Computed values

[r2SCAN+rVV10] short-circuited metal-insulator-metal stack (metal: Pt(111), insulator: wurtzite Al0.67Sc0.33N(0001)), 8 cation planes thick, ordered alloy with zigzag chains of the rarer cation, fcc Pt strained to fit the film, abrupt single-domain model, with Ta in place of the metal of the electrode's first plane at its top interface, polarized away from the top interface, at the interface that the polarization points toward (remark: not checked against measurements; an electrode reconstructed): distance from the film's outermost cations to the electrode's first plane = 2.40 Å, buckling of the electrode's first plane = 0.10 Å, Bader charge of the nearer half of the electrode = -5.91 e/nm², mean Bader charge of the film's outermost N = -2.18 e, greatest height of the film's N beyond its outermost cations = -0.50 Å
[PBEsol] molybdenite (MoS2) (space group P63/mmc), fluorine dopant on a sulfur site paired with an interstitial hydrogen atom (F_{S}–H_{i}), 2H polytype, at the measured lattice, charge -1, Cs symmetry, local vibrational mode: the 3rd highest of 4: harmonic wavenumber = 799 cm-1
[B2GP-PLYP-D3(BJ)//ωB97X-D3(BJ)] gas-phase dissociation BPhCl2 → BPhCl + Cl (remark: not checked against measurements): bond dissociation energy at 0 K = 5.17 eV
[PBE0-D3(BJ)/SMD//B3LYP-D4] water attack on cluster-modeled SiO2 (SiF3-OSi(OH)3) with Si-O bond rupture in aqueous solution, 1 further explicit water, in pure water, associative path (remark: this method missed its lab check; the change with temperature is unreliable; the vibrations don't confirm a saddle): log10 of the Eyring rate per bond in s⁻¹ (80 °C, in pure water) = 4.1, log10 of the Eyring rate per bond in s⁻¹ (160 °C, in pure water) = 4.2